DFT results

- UReB₄ (Cmmm), (010)-oriented surface, 4.6 Å thin film: N12 (remark: doubtful: it includes the strain energy of another functional's geometry) surface energy γ 3.2 J/m^2
- Sc₃RhZn₈ (Cm): DFT-PBEsol density of states within about 0.4 eV of the Fermi energy 0.531 states/eV per atom
- ScAgGa (P-6m2), Pd substituting for Ag, 8.33% Pd: SOGGA density of states within about 0.4 eV of the Fermi energy 0.621 states/eV per atom
- CaPtAl (P4/nmm), substitutional Hf on the Ca site, substituted fraction x = 1/8: DFT-PBEsol substitution energy 0.7 eV
- layered LiNbO₂, substitutional Cd on the Li site, substituted fraction x = 1/8: DFT-HSE06 calculated maximum gap around the Fermi energy 1.540 eV, calculated electronic gap between occupied and empty levels 0.000 eV
- MnAl (Pm3̄m): v2-sregTM density of states within about 0.4 eV of the Fermi energy 0.790 states/eV per atom, spin polarization near EF -18.70 %, maximum site-projected spin moment 2.818 μB [experimental value: MnAl (τ, P4/mmm): ordered moment = 1.94 μB (for Mn)]
- Au₃Sb₂ (Pbam), (010)-oriented surface, 16.8 Å thin film: DFT-r2SCAN vacuum work function 4.7 eV
- Sr₂Ga₂Ge (C2/m), (010)-oriented surface, 8.4 Å thin film: DFT-HSE06 (remark: doubtful: it includes the strain energy of another functional's geometry) surface energy γ 0.7 J/m^2
- V5S8 (C2/m), Mn substituting for V (site 3 of 3), 1 in 10: DFT-r2SCAN unit-cell parameter a 11.23 Å, unit-cell edge length b 6.922 Å, c 8.020 Å, average distance from the dopant site to its 6 nearest neighbors 2.379 Å, per-atom volume change ΔV/V0 3.979 %
- CdGeO3 (C2/c), (001) surface, 5.3 Å film: N12-SX (remark: doubtful: it includes the strain energy of another functional's geometry) surface energy γ 0.7 J/m^2
- CaIrGaAl (C2/m), (001)-oriented surface, 7.1 Å thin film: DFT-PBEsol density of states within about 0.2 eV of the Fermi energy 0.578 states/eV per atom
- NbAu₅ (P2/m): MACE-MPA-0 (machine-learned potential) (remark: doubtful: it relaxed to a cell whose proportions differ from the given one's by over 8%) shear modulus (VRH average) 29.13 GPa, E_Hill 81.86 GPa, Poisson's ratio (Voigt–Reuss–Hill average) 0.405, isotropic aggregate VP 3.330 km/s, transverse elastic wave velocity in the polycrystal 1.330 km/s, Debye temperature from elastic constants 170.8 K